Calculated properties

Q: What does r2SCAN+rVV10//rev-vdW-DF2 give for Al(hfac)(CH3) adsorbed on Ru(0001) (hfac: hexafluoroacetylacetonate) (remark: the same calculation in rev-vdW-DF2 missed its lab check)?
A: The formation energy relative to Al(s), CH₄(g), H₂O(g), HF(g) and H₂(g) is 5.74 eV.

Task: estimate the optB88-vdW//rev-vdW-DF2 result for SiBr₂Cl adspecies on the Si termination of C54 TiSi₂(111) (remark: the same calculation in rev-vdW-DF2 missed its lab check).
Answer: ΔE_form (ref. HCl(g), SiH₄(g), HBr(g), H₂(g)) -3.42 eV

Task: estimate the hybrid DFT (HSE06) result for F on O's site in amorphous In-Ga oxide (In:Ga = 1:2) (at an O site originally bonded to Ga at 1.81 Å, Ga at 1.86 Å, In at 2.06 Å, Fermi level at the conduction band minimum, against ½F2 and ½O2) (remark: a learned potential made the glass; not checked against measurements; one site in one model).
Answer: energy of formation for charge state +1 -0.18 eV

Q: What does optB88-vdW//rev-vdW-DF2 give for CHCHCHC on Rh(211) (remark: the same calculation in rev-vdW-DF2 missed its lab check)?
A: The formation energy (reference species: CH₄(g), H₂(g)) is 3.36 eV.

Q: What does DD-PBE0 give for a molecule of O₂ occupying an interstice in an amorphous oxide of Ga and Zn in the atomic ratio 1:1 (adjacent to a void, where the 0 charge state is a spin-triplet O₂ molecule with one O coordinated to no cation and the other to Zn at 2.39 Å, Fermi energy at the conduction band edge, with respect to gaseous O₂) (remark: a learned potential made the glass; not checked against measurements, and a related check on crystals missed; without dispersion; one site in one model)?
A: The energy of formation for charge state 0 is 1.49 eV, the energy of formation for charge state -1 is 0.02 eV and the energy of formation for charge state -2 is -1.73 eV.

Task: estimate the optB88-vdW//rev-vdW-DF2 result for CHCHCHC(C)CH/δ-Ni₂Si(100) (Ni-terminated, axes b < a < c) (remark: the same calculation in rev-vdW-DF2 missed its lab check).
Answer: formation energy (reference species: CH₄(g), H₂(g)) 7.73 eV

Task: estimate the r2SCAN+rVV10//rev-vdW-DF2 result for the Al[CH₃CH(CH₂)CH₃]3Cl adsorbate on the Al-terminated Al₃Ta(110) slab (remark: the same calculation in rev-vdW-DF2 missed its lab check).
Answer: ΔE_form (ref. Al(s), CH₄(g), HCl(g), H₂(g)) 5.72 eV

Q: What does DFT (r2SCAN) give for self-trapped holes (a peroxide at charge +2) in amorphous In-Ga-Zn oxide (In:Ga:Zn = 1:4:1) (on atoms within a few Å of an O site at the top of the valence band, originally bonded to Ga at 1.84 Å, Zn at 2.04 Å, Ga at 2.18 Å, In at 2.27 Å, Fermi level at the conduction band minimum, against the perfect film) (remark: a learned potential made the glass; not checked against measurements, and a related check on crystals missed; a single hole may be bound too weakly; one site in one model; includes a lasting rearrangement of the glass)?
A: The energy of formation for charge state +1 is 1.52 eV.

Task: estimate the DFT (r2SCAN) result for an H interstitial near where pseudomorphic Al₀.₂₅Ga₀.₇₅N meets the (0001) face of GaN (2.7 Å into the GaN from interface 1, the Ga face, (0001), of GaN against Al0.25Ga0.75N, bonded to 1 N at charge +1, bonded to 3 Ga at charge -1, Fermi level at the VBM of GaN, against H2 molecules) (remark: one site in one model; not checked against measurements).
Answer: formation energy for a defect charge of 0 2.93 eV and formation energy for a defect charge of -1 4.42 eV

Q: What does optB88-vdW//rev-vdW-DF2 give for surface-bound Ta(CH₃) on silicon-terminated TaSi₂(101̄2) (remark: the same calculation in rev-vdW-DF2 missed its lab check)?
A: The formation energy relative to Ta(s), CH₄(g) and H₂(g) is 0.51 eV.

Task: estimate the RPBE//rev-vdW-DF2 result for atomic Al adsorbed on Al/Co-terminated CoAl(110) (remark: the same calculation in rev-vdW-DF2 missed its lab check).
Answer: E_form relative to bulk Al -0.34 eV

Q: What does optB88-vdW//rev-vdW-DF2 give for HCO adsorbed on Mo(110) precovered with 10.7 F per nm² (1.12 nm² cell) (remark: the same calculation in rev-vdW-DF2 missed its lab check on clean surfaces; the layer rearranges into a higher form than its reference, and a lower one may exist; the layer has a lower arrangement that the search missed)?
A: The formation energy E_f with respect to gaseous CH₄, H₂O and H₂ is 0.35 eV and the adsorption energy difference from the bare surface (positive if weaker) is 0.19 eV.

Q: What does DFT (r2SCAN) give for the F dopant at the O site of amorphous In-Ga-O with cation ratio In:Ga = 2:1 (O site, original bond lengths 1.90 Å (Ga) and 2.14, 2.20, 2.43 Å (In), Fermi energy at the CBM, relative to ½F₂ and ½O₂) (remark: a learned potential made the glass; not checked against measurements; one site in one model; includes a lasting rearrangement of the glass)?
A: The energy of formation for charge state -1 is 2.32 eV.

Task: estimate the RPBE//rev-vdW-DF2 result for CH₂CC adsorbate on PtSi(011) with Si termination, indexed with axes b < a < c (remark: the same calculation in rev-vdW-DF2 missed its lab check).
Answer: formation energy (reference species: CH₄(g), H₂(g)) 4.77 eV

Q: What does RPBE//rev-vdW-DF2 give for surface-bound CH₃N(CH₃)CH₂CHN(CH₂)CH₂ on silicon-terminated NiSi₂(111) (remark: the same calculation in rev-vdW-DF2 missed its lab check)?
A: The formation energy E_f with respect to gaseous CH₄, NH₃ and H₂ is 7.92 eV.

Task: estimate the RPBE//rev-vdW-DF2 result for Al(CH₃)Cl on Cu(111) (remark: the same calculation in rev-vdW-DF2 missed its lab check).
Answer: ΔE_form (ref. Al(s), CH₄(g), HCl(g), H₂(g)) -0.72 eV